First-principles data

| crystal | symmetry | system | method | result |
|---|---|---|---|---|
| Na2TaNbO6 | R3 | +2% biaxial strain in the (0001) plane | PBEsol | lattice constant a 5.602 Å; lattice constant c 13.48 Å; crystal density 5.652 g/cm^3; mean nearest-neighbour distance 2.046 Å; shortest Ta–neighbor distance in the first coordination shell 1.932 Å; perpendicular strain ε_⊥ along the (0001) normal -1.242 % |
| Bi3Sb2Te5 | R-3m | 3 GPa | PBEsol | lattice constant a 4.713 Å; lattice constant c 45.80 Å; crystal density 8.530 g/cm^3; mean nearest-neighbour distance 3.112 Å; shortest Sb–neighbor distance in the first coordination shell 3.080 Å; distance from antimony to the furthest atom in its first coordination sphere 3.103 Å |